compound  space group  functional  formation energy [eV per atom]
Li4NI  P4/nmm, No. 129  PBEsol+D3(BJ)  -0.5
Pb7SnSe8  Fm-3m, No. 225  PET-OMat-S (machine-learned potential)  -0.6
Sr2Au2MgO2Se2  I4/mmm, No. 139  r2SCAN  -1.7
ScAgGa  P-6m2, No. 187  PBEsol  -0.5